Q: What does r²SCAN+rVV10 on rev-vdW-DF2 geometries give for an ordered monolayer of the thiol C11H25NS (R-SH → RS* + H*, R = 11-aminoundecyl, H* on a surface anion) on anatase-type TiO2 with a clean exposed (101) plane (2.58 molecules per nm², 1 per cell) (remark: this kind of calculation missed its lab check; such changes were mostly too negative; protons moved, so the layer isn't quite the equation's product)?
A: The work function shift relative to the uncoated surface, from the vacuum potential step in the absence of band bending is -1.10 eV.

Q: What does TASK on r²SCAN geometries give for the F-43m BAs host with silicon incorporated at 1.56% of the arsenic lattice positions (5.7×10²⁰ cm⁻³) (periodic array of neutral dopants, at the undoped r2SCAN lattice, no spin-orbit coupling) (remark: not checked against measurements)?
A: The change in VBM energy due to doping, with the host atom cores as reference is 0.075 eV, the valence-band-edge spectral weight after doping is 98 %, the Si contribution to the valence band maximum is 1.6 %, the ΔE_CBM (doped minus undoped, host cores aligned) is 0.033 eV, the unfolded weight at the conduction band edge E_c is 100 % and the proportion of the CBM wavefunction residing on Si is 0.4 %.

Task: estimate the PBEsol on HSE06 geometries result for substitutional cobalt on the zirconium site (Co_Zr) in monoclinic zirconium oxide (charge +1, spin 2, about C1 symmetry, nucleus: O with 1 Co at 2.08 Å and 3 Zr at 2.11 to 2.23 Å, 2.08 Å from the atom with the most spin) (remark: a lower, rearranged state exists; the ground state is unsure; another electronic state than HSE06's).
Answer: ¹⁷O A_iso -14.1 MHz, A_dip(¹⁷O) (A∥ = A_iso + 2A_dip) -4.35 MHz, ¹⁷O nuclear quadrupole coupling e²Qq/h -2.26 MHz and ∫(ρ↑ − ρ↓) dV over the atom's Voronoi cell 0.123 electrons

Task: estimate the r²SCAN+rVV10 result for one Cs atom on free-standing pristine monolayer GaSe (where it lands, in a periodic sheet of 64 atoms) (remark: the spin state depends on the k-mesh).
Answer: E_HOMO − E_vac (atom side) -2.20 eV and LUMO energy referenced to vacuum at the atom-bearing face -2.13 eV

Q: What does RPBE on rescaled r²SCAN geometries give for a freestanding nanowire (growth direction [110], diameter 0.46 nm) of Al2Sc in Fd-3m (5 atoms per repeat, as Al3Sc2) (remark: this method missed its lab check on elements' work functions)?
A: The work function Φ is 3.40 eV.

Task: estimate the DFT (r2SCAN) result for an O atom (bonded to 1 Ga and 2 Zn; 3.01 Å from the defect) at an O vacancy with one H 2.0 Å away (charge -1; as H on metal; the missing O was bonded to 2 Ga and 2 Zn; the metals nearest to the vacant site are Ga at 1.5 Å, Zn at 1.6 Å, Ga at 2.0 Å, Zn at 2.7 Å and Zn at 2.8 Å) in amorphous Ga-Zn mixed oxide with a molar Ga-to-Zn ratio of 2:1 (remark: such values missed their lab check; a learned potential made the glass; metals trap two of the electrons).
Answer: ¹⁷O C_Q 5.74 MHz and quadrupolar asymmetry parameter η_Q 0.48

Q: What does optB88-vdW//rev-vdW-DF2 give for ScCp2Cl adsorbed on Al/Sc-terminated Al3Sc(111) precovered with 10.3 H per nm² (2.03 nm² cell) (remark: the same calculation in rev-vdW-DF2 missed its lab check on clean surfaces)?
A: The binding energy to the surface (negative if bound) is -1.36 eV and the change in E_ads with respect to the pristine surface (positive = less strongly bound) is 0.15 eV.

Q: What does B3LYP-D4/C-PCM give for the first transition state in the aqueous cleavage of the Si-H bond of SiH(SiH3)F-H (a cluster model of silicon) by water (3 further explicit waters, in pure water, associative path; at this point: Si-O forms and 2 H transfers)?
A: The Si-H bond distance (bond to the leaving group) is 1.490 Å, the magnitude of the unstable-mode frequency is 297 1/cm, the bond-forming Si–O distance is 1.894 Å and the forming bond–leaving group bond angle is 90 deg.

Task: estimate the DFT (r2SCAN) result for an O atom (neighbours Ga at 1.83 Å (which has 4 O), Zn at 1.98 Å (5 O), In at 2.12 Å (5 O); 3.23 Å from the defect) at an O vacancy holding one H (charge 0; as H on metal; the missing O was bonded to 1 In, 1 Ga and 1 Zn; nearest metals In at 1.9 Å, Ga at 1.9 Å, Zn at 2.3 Å, Ga at 3.5 Å and Ga at 3.7 Å) in amorphous indium gallium zinc oxide with an atomic ratio of In:Ga:Zn = 1:4:1 (remark: not checked against measurements; a learned potential made the glass; it may ionize in a larger cell; this form is never the stable one in HSE06).
Answer: isotropic component of the ¹⁷O hyperfine tensor -62.9 MHz, principal ¹⁷O hyperfine coupling constant of smallest magnitude -56.2 MHz, intermediate-magnitude principal value of the ¹⁷O hyperfine tensor -56.5 MHz and ¹⁷O HFC tensor principal value of greatest magnitude -76.0 MHz

Q: What does transition-state theory with Eckart tunneling on PBE0-D3(BJ)//ωB97X-D3(BJ) give for the gas-phase oxidative addition WCp2 + SiH4 → WH(SiH3)Cp2 (remark: the same calculation in ωB97M-V missed its lab check on rates; spin-contaminated; needs a change of spin, so may be far slower; another path, which needs no crossing of spins, may set the rate; may be far slower at low pressure; strong spin-orbit coupling is left out)?
A: The log10 of the singlet-channel high-pressure limiting rate coefficient in cm³ molecule⁻¹ s⁻¹ at 100 °C is -16.3, the log10 of the singlet-channel high-pressure limiting rate coefficient in cm³ molecule⁻¹ s⁻¹ at 200 °C is -15.5, the log10 of the singlet-channel high-pressure limiting rate coefficient in cm³ molecule⁻¹ s⁻¹ at 300 °C is -14.9 and the log10 of the singlet-channel high-pressure limiting rate coefficient in cm³ molecule⁻¹ s⁻¹ at 400 °C is -14.5.

Task: estimate the PBEsol ΔSCF on r²SCAN+rVV10 geometries result for a surface Ni atom (bonded to 9 Ni, and to C of the adsorbate; 0.1 Å above the adsorbate-free surface's top heavy atom; one of 4 alike) beside the adsorbed product of the step CoCp(CO)2 → Co(C5H5)(CO)* + CO* on pristine nickel (111) substrate (coverage 1.20 per nm²) (remark: its lab check passed, but had no case like this; the product may have lower forms; about the mean of a spin-split line).
Answer: binding energy offset of the nickel 2p3/2 photoemission peak from the substrate's own peak 0.04 eV

Q: What does DFT (PBEsol) give for an SnS-type monolayer of SnSiS2 (Si and S above, Sn and S below) (in a form with no polar shift, on the polar form's lattice) (remark: not checked against measurements; the gap closes away from the polar form, so it's sensitive to the k-mesh)?
A: The total-energy difference E − E(polar) is 453.90 meV per 4-atom cell.